Calculated properties

We ran r²SCAN on Sb substituting for Se (site 4 of 5) in Sn4Ge4S3Se5 (Pm) (1 in 10) (remark: doubtful) and found that its cell spin magnetic moment is 0.001 μ_B and its largest on-site spin moment is 0.000 μ_B.

We ran rVV10 on a neutral Mn interstitial in Mn2SnS6 (C2/m) (27-atom cell) and found that its cell spin magnetic moment is 21 μ_B and its largest on-site spin moment is 3.948 μ_B.

When C(O) (next to 2 Sn) in La2Sn2O7 pyrochlore (1 of 28 replaced) is calculated with r²SCAN, the cell spin magnetic moment is 2 μ_B.

We ran PBEsol on Zn(In) in monoclinic InTaO4 (dopant: Zn, 12.5%) (remark: doubtful: the moment doesn't fit the electron count, so bands are partly filled on this k-mesh) and found that its cell spin magnetic moment is 0.852 μ_B and its largest on-site spin moment is 0.083 μ_B.

When Rh(Si) in chalcopyrite ZnSiP2 (dopant: Rh, 12.5%) is calculated with vdW-DF-cx+U (remark: doubtful: the moment doesn't fit the electron count, so bands are partly filled on this k-mesh), the cell spin magnetic moment is 0.813 μ_B and the largest on-site spin moment is 0.243 μ_B.

We ran r²SCAN on Mg substituting for La in LaNi2O4 (C2/c) (1 in 4) and found that its cell spin magnetic moment is 5 μ_B and its largest on-site spin moment is 0.669 μ_B.

We ran r²SCAN on Tl(Cd) (site 1 of 5) in ordered CdS0.2Te0.8 (Cm) (1 of 15 replaced) (remark: doubtful) and found that its cell spin magnetic moment is 0.111 μ_B and its largest on-site spin moment is 0.019 μ_B.

We ran PBEsol on Ca(Mg) in MgVO2 (I4_1/amd) (1 of 8 replaced) (remark: doubtful) and found that its cell spin magnetic moment is 0.125 μ_B and its largest on-site spin moment is 2.076 μ_B.

We ran PBEsol on P(S) (site 2 of 2) in a sheet of ordered InSe0.75S0.25 (1 of 4 replaced) and found that its cell spin magnetic moment is 1 μ_B and its largest on-site spin moment is 0.286 μ_B.

When Te substituting for S in tavorite LiFeSO4F (P-1) (1 in 4) is calculated with SOGGA (remark: doubtful: the moment doesn't fit the electron count, so bands are partly filled on this k-mesh), the cell spin magnetic moment is 0.646 μ_B and the largest on-site spin moment is 3.817 μ_B.

When Fe(B) (6-fold site) in MgB4 (Pnma) (1 of 32 replaced) is calculated with TM (remark: doubtful), the cell spin magnetic moment is 0.013 μ_B and the largest on-site spin moment is 0.008 μ_B.

We ran r²SCAN+rVV10 on Fe(Ga) in wolframite-type GaTaO4 (1 of 4 replaced) and found that its cell spin magnetic moment is 5 μ_B and its largest on-site spin moment is 4.048 μ_B.

We ran r²SCAN on As substituting for S in NaScS2 (R-3m) (1 in 14) and found that its cell spin magnetic moment is 1 μ_B and its largest on-site spin moment is 0.392 μ_B.

We ran AM05 on V substituting for Mn in TiMnO4 (I-4m2) (1 in 5) and found that its cell spin magnetic moment is 12.99 μ_B and its largest on-site spin moment is 2.861 μ_B.

When In(Ta) in ferroelectric LiTaO3 (1 of 8 replaced) is calculated with r²SCAN+rVV10, the cell spin magnetic moment is 2 μ_B and the largest on-site spin moment is 0.499 μ_B.

We ran PBEsol on S substituting for O in BaCuO6I (P312) (2.08% S) (remark: doubtful: the cell isn't fully relaxed) and found that its cell spin magnetic moment is 12 μ_B and its largest on-site spin moment is 0.901 μ_B.

We ran optPBE-vdW on In substituting for Si in beta-Sr2SiO4 (P21/c) (1 in 4) and found that its cell spin magnetic moment is 0.999 μ_B and its largest on-site spin moment is 0.412 μ_B.

We ran r²SCAN+D3(BJ) on vanadium at the Al position in RuAl2 (I4/mmm) (1 of 18 replaced) (remark: doubtful: the moment doesn't fit the electron count, so bands are partly filled on this k-mesh) and found that its cell spin magnetic moment is 2.349 μ_B and its largest on-site spin moment is 1.766 μ_B.

We ran PBEsol on neutral V(Pb) in a sheet of In2PbF4 (calculated in a cell of 28 atoms) (remark: doubtful: the moment doesn't fit the electron count, so bands are partly filled on this k-mesh) and found that its cell spin magnetic moment is 1.111 μ_B and its largest on-site spin moment is 0.161 μ_B.

We ran PBEsol on P(O) (site 2 of 4) in CaAl2O4 (P2_1/m) (dopant: P, 12.5%) (remark: doubtful) and found that its cell spin magnetic moment is 0.121 μ_B and its largest on-site spin moment is 0.054 μ_B.

When Te(Mg) in LiNbO3-type MgTiO3 (R3c) (1 of 8 replaced) is calculated with PBEsol, the cell spin magnetic moment is 2 μ_B and the largest on-site spin moment is 0.262 μ_B.

When Mg substituting for Nb in rhombohedral KNbO3 (R3m) (14.3% Mg) is calculated with LDA (remark: doubtful: the k-mesh, or the interpolation on it, may be too coarse), the cell spin magnetic moment is 0.996 μ_B and the largest on-site spin moment is 0.037 μ_B.

When Zn(Cu) in K2CuNbS4 (Fddd) (1 of 4 replaced) is calculated with r²SCAN, the cell spin magnetic moment is 1 μ_B and the largest on-site spin moment is 0.246 μ_B.

When neutral v(O) (4-fold site) in Mn2V2O7 (P-1) (calculated in a cell of 66 atoms) is calculated with r²SCAN+rVV10, the cell spin magnetic moment is 62 μ_B and the largest on-site spin moment is 4.203 μ_B.

We ran HSE06 on S(V) (site 2 of 3) in Ba5V5O14 (P-3m1) (1 of 5 replaced) and found that its cell spin magnetic moment is 6 μ_B and its largest on-site spin moment is 2.183 μ_B.

When neutral v(O) (site 2 of 2) in Ca2VO3 (Immm) (calculated in a cell of 36 atoms) is calculated with r²SCAN+D3(BJ), the cell spin magnetic moment is 0.000 μ_B and the largest on-site spin moment is 2.377 μ_B.

We ran SOGGA on neutral O(i) in YCuO3 (Pnma) (calculated in a cell of 40 atoms) (remark: doubtful) and found that its cell spin magnetic moment is 0.132 μ_B and its largest on-site spin moment is 0.191 μ_B.

When a neutral Rh vacancy in a sheet of RhPoBr (36-atom cell) is calculated with PBEsol, the cell spin magnetic moment is 1 μ_B and the largest on-site spin moment is 0.291 μ_B.

We ran r²SCAN on neutral V(Zn) in Mg2Cd2ZnTe5 (I-4m2) (calculated in a cell of 50 atoms) (remark: doubtful: the moment doesn't fit the electron count, so bands are partly filled on this k-mesh) and found that its cell spin magnetic moment is 1.499 μ_B and its largest on-site spin moment is 0.160 μ_B.

We ran r²SCAN on N(O) (site 1 of 3) in Mg5ZnO6 (P-4m2) (1 of 12 replaced) and found that its cell spin magnetic moment is 1 μ_B and its largest on-site spin moment is 0.520 μ_B.

When Ca(Sn) in ilmenite CdSnO3 (1 of 8 replaced) is calculated with r²SCAN, the cell spin magnetic moment is 2 μ_B and the largest on-site spin moment is 0.191 μ_B.

When Nb(Si) in chalcopyrite MgSiP2 (1 of 10 replaced) is calculated with LDA, the cell spin magnetic moment is 1 μ_B and the largest on-site spin moment is 0.620 μ_B.